DFT results

| Formula | Symmetry | System | Functional | Result |
|---|---|---|---|---|
| Zn$_{3}$Ni$_{4}$Mn$_{2}$ | C2/m, no. 12 | - | PBEsol | polycrystalline longitudinal elastic wave velocity v$_{l}$ 5.412 km s⁻¹; transverse wave speed c$_{T}$ in a polycrystalline solid 2.746 km s⁻¹; θ$_{D}$ from the mean sound velocity 404.7 K |
| Fe5Ge | P-3m1 | neutral Fe-on-Ge antisite, 36-atom cell | r²SCAN | average displacement of first-nearest-neighbor atoms away from the defect site -0.045 angstrom; maximum displacement of a host atom from its unrelaxed position 0.050 angstrom |
| HgCu$_{2}$SiS$_{3}$Se (010) | Cm, no. 8 | 11.6 Å thin film | PET-OMat-S (machine-learned potential) | γ$_{surf}$ 0.37 J/m^2 |
| FeVTa$_{6}$ | I4/mmm, no. 139 | neutral $\mathrm{Ta_{Fe}}$, supercell size: 32 atoms, reference: pure elements | PBEsol | E$_{form}$ 0.71 eV |